formula  method  remark  log₁₀ of the valence-band hole concentration in cm⁻³  log10 of the compensating charge density in e/cm³  dopant supersaturation [eV]
4H-SiC crystal grown in hydrogen (10^−1 bar, 1950 °C, anion share 0.5) with Al incorporated at 10^17.5 cm⁻³  Ours   (r²SCAN)  hydrogen from H2 or its compound with the anion, whichever gives it the lower chemical potential  17.09  13.42  -1.90